First-principles data

mitrofanovite Pt3Te4 (R-3m), Se substituting for Te (site 1 of 2), 1 in 16 / r²SCAN+D3(BJ)-ATM / density of electronic states g(E) within roughly 0.4 eV on either side of the Fermi level: 0.312 states/eV per atom